| Crystal | Symmetry | Functional | Result |
|---|---|---|---|
| La2NiSnO6 | R-3, no. 148 | r2SCAN+U | nearest neighbours (Sn–O) 2.05 Å; nearest neighbours (Ni–O) 2.07 Å; nearest neighbours (La–O) 2.38 Å |
| CuZnCl3 | C2/m | r2SCAN+rVV10 | energy above hull 60 meV/atom; cohesive energy 3.00 eV/atom; density 3.50 g/cm³ |
| NaAlO2 | P41212 | r2SCAN+SOC | valence spin splitting 0.00 meV; conduction spin splitting 0.00 meV |
| Rb3LaBi2Te6 | C2/m | r2SCAN+rVV10 | mean Bader basin volume (Rb) 30.2 Å³; mean Bader basin volume (La) 24.0 Å³; mean Bader basin volume (Bi) 26.9 Å³; mean Bader basin volume (Te) 50.0 Å³ |
| Ni2CoV3(PO4)6 | P1, no. 1 | r2SCAN+U | nearest neighbours (P–O) 1.48 Å; nearest neighbours (V–O) 1.84 Å; nearest neighbours (Co–O) 1.97 Å; nearest neighbours (Ni–O) 2.08 Å |
| Ba2Pd6InGe | C2/m, no. 12 | r2SCAN | elastic constant (C46) -10.2 GPa |
| SrPuI4 | C2/m, no. 12 | HSE06 | theoretical least direct gap 1.16 eV |
| Zr3Zn4Ga2 | C2/m, no. 12 | r2SCAN | interband ε2 (0.5 eV) 20; interband ε2 (0.75 eV) 22; interband ε2 (1 eV) 23; interband ε2 (1.25 eV) 22; interband ε2 (1.5 eV) 20; interband ε2 (2 eV) 19 |